Simulation summary

DFT-PBEsol gives Ba2RuCoO6 (Fm-3m) a bulk modulus B0 of 158 GPa.

hybrid DFT (HSE06) gives monoclinic SrCd2YTe4 (P2/m) a bulk modulus B0 of 37 GPa.

EAM (force field) gives monoclinic W16AgAu (C2/m) a bulk modulus B0 of 266 GPa.

vdW-DF2 gives orthorhombic IrAsTe (Pmn21) a bulk modulus B0 of 94 GPa.

DFT-PBEsol gives tetragonal Au4In (I4/m) a bulk modulus B0 of 147 GPa.

DFT-PBEsol predicts that orthorhombic Ag2Tl (Cmcm) has a bulk modulus B0 of 69 GPa.

PET-OMat-S (machine-learned potential) predicts that tetragonal Ti4NiAg (P4/mmm) has a bulk modulus B0 of 120 GPa.

SevenNet-0 (machine-learned potential) predicts that rhombohedral Mg3Hg2SeTe4 (R3m) has a bulk modulus B0 of 36 GPa.

DFT-PBEsol predicts that MoIr2Co (Amm2) has a bulk modulus B0 of 336 GPa.

DFT (r2SCAN) gives Ag2MnSnS4 (I-4) a bulk modulus B0 of 58 GPa.

hybrid DFT (HSE06) predicts that tetragonal TaW7 (I4/mmm) has a bulk modulus B0 of 315 GPa.

DFT (r2SCAN) gives ScNi2Zn (P4/mmm) (on the lattice of TiNi2Zn) a bulk modulus B0 of 188 GPa.

PET-OMat-S (machine-learned potential) gives In2Al3AsSb4 (R3m) a bulk modulus B0 of 45 GPa.

DFT (r2SCAN) predicts that monoclinic Ca2ScAgTe4 (P2/m) has a bulk modulus B0 of 48 GPa.

DFT (r2SCAN) predicts that monoclinic Nb2MoSiGe5 (C2) has a bulk modulus B0 of 166 GPa.

MACE-MPA-0 (machine-learned potential) gives monoclinic RhCoNi2Ag2 (Cm) a bulk modulus B0 of 141 GPa.